Calculated properties

ScTi4Rh5(101) surface [P4/mmm], 11.7 Å thick film; r2SCAN+SOC; density of states N(E) averaged over approximately EF ± 0.2 eV: 0.742 states/eV per atom
MnPt4Co4 [I4/mmm]; SevenNet-0 (machine-learned potential); elastic tensor component C44: 69.58 GPa; highest zone-center phonon frequency of the computed cell: 223.0 cm-1; isotropic Poisson ratio (VRH): 0.370; polycrystalline longitudinal sound velocity: 4.195 km/s; polycrystalline transverse sound velocity: 1.904 km/s; elastic-constant Debye temperature TD: 269.1 K
ScHfIr2 [P4/mmm], (110) surface, 4.4 Å film; HISS (remark: doubtful: it includes the strain energy of another functional's geometry); γ_surf: 2.12 J/m^2
Zr3S4Se2 [P-3m1], neutral S vacancy (site 1 of 2), 36-atom cell, from the pure elements; r2SCAN+D3(BJ); formation energy: 4.29 eV